First-principles data

| formula | symmetry | method | states at Fermi level with spin-orbit coupling [per eV per atom] |
|---|---|---|---|
| SrAcZn2 | #225 | r²SCAN | 0.56 |
| NiI3 | #148 | r²SCAN+U+rVV10 | 0.76 |
| Ba3AgBi2O9 | #164 | r²SCAN | 0.25 |
| CuNb2Te4 | #6 | r²SCAN | 0.44 |
| Sr4Pt9Al24 | #2 | r²SCAN | 0.30 |
| Ca2C2I | #2 | r²SCAN | 0.24 |
| Pd5PtIn6 | #65 | r²SCAN | 0.29 |
| Ni8In2Bi | #123 | r²SCAN | 0.64 |